First-principles data

Crystal & Case & Method & Remark & Surface density that minimises the energy per adsorbed molecule (3.72, 4.34 and 5.21 compared) [molecules/nm²] \\
\hline
bare Nb(110) & ordered monolayer of the phosphonic acid C4H11O3P (R-PO(OH)2 → RPO3H* + ½ H2, R = butyl) & optB88-vdW on rev-vdW-DF2 geometries & this kind of calculation missed its lab check & 3.72 \\